DFT results

Q: What does r²SCAN give for Mo migration by the vacancy mechanism in NbN (space group P-6m2) (on Nb's site, paired with a vacancy of Nb)?
A: The Bader charge on Mo at the saddle point is 1.30 e, the μ(Mo) at the transition state is 0.06 μ_B, the transition-state relaxation volume is -3.5 Å3 and the minimum Mo-N distance at the transition state is 2.13 Å.

Task: estimate the transition-state theory on rev-vdW-DF2//r2SCAN+rVV10 result for the etch step (*O)2Si(OH)2 + HF(g) + NH3(g) → (*O)SiF(OH)2 + *OH + NH3(g) (HF breaking the Si-O back bond, with NH3 as the proton's relay) on α-quartz SiO2(0001) with 9.7 geminal silanols per nm² (1.44 nm² cell) (remark: r2SCAN+rVV10 missed its lab check on barriers; a lower path may exist; the products lie above the transition state).
Answer: log10 k (k in s⁻¹) at 25 °C, starting from the adsorbed state -14.3, log10 k (k in s⁻¹) at 250 °C, starting from the adsorbed state -3.3 and log10 k (k in s⁻¹) at 600 °C, starting from the adsorbed state 2.6

Q: What does GGA-PBEsol give for a (433)-oriented molybdenum surface (space group Im-3m, No. 229) (stepped surface with (211) terraces, unreconstructed) (remark: not checked against measurements)?
A: The E_vac − EF is 4.02 eV.
Experiment gives Mo (bcc, Im-3m) a work function of 4.6 eV.

Task: estimate the HSE06 on r2SCAN geometries result for GaN (hexagonal, P63mc) with 2.78% Te occupancy on the N site (1.2×10²¹ cm⁻³) (periodic dopants in charge state q = 0, undoped lattice parameters from r2SCAN, w/o SOC) (remark: this method missed its lab check).
Answer: electron optical effective mass 0.449 m0 and unscreened Drude plasma energy 1.94 eV

Q: What does r²SCAN give for a Zn atom (with a share of the trapped electrons; neighbours O at 1.96, 2.00 and 2.15 Å; nearest metal Zn at 2.60 Å; 1.76 Å from the defect) at an O vacancy holding one H (charge -1; as H on metal; the missing O was bonded to 1 In and 3 Zn; nearest metals Zn at 1.5 Å, Zn at 1.8 Å, In at 2.0 Å, Zn at 2.5 Å and Zn at 3.1 Å) in amorphous In-Zn-O with In:Zn = 1:3 (remark: such values missed their lab check; a learned potential made the glass; it may ionize in a larger cell; metals trap two of the electrons, and in HSE06 such forms are almost never as stable as charge +1)?
A: The C_Q (e²qQ/h) of ⁶⁷Zn is 15.9 MHz and the electric field gradient asymmetry parameter is 0.59.

Q: What does GGA-PBEsol give for Hf-substituted Ruddlesden-Popper Sr3Ti2O7 (2 Hf on Ti sites per 2 f.u.) (lowest arrangement found, stress-free, space group Cc, the ideal Ruddlesden-Popper cell's axes a ≤ b, single domain at 0 K and fixed strain) (remark: the same calculation in r2SCAN+rVV10 missed its lab check; the cell is polar, so this may be a frozen ferroelectric's response)?
A: The orientationally averaged static dielectric constant is 37.7, the static κ along the a axis is 46.4, the static dielectric constant along b is 46.4 and the εc(0) is 20.1.

Q: What does r²SCAN give for the V_O+H complex in a-InGaO with In:Ga = 2:1 (charge: 0, H–In bonds: 1.88 Å and 1.93 Å, nearest O to H: 2.80 Å) (remark: a learned potential made the glass)?
A: The QTAIM charge of H is -0.45 e.

Task: estimate the ωB97M-V without VV10//ωB97X-D3(BJ) result for gaseous BMe3(NH3) (name: amminetrimethylboron) (remark: not checked against measurements).
Answer: rotationally averaged electronic polarisability in the static limit 10.3 Å3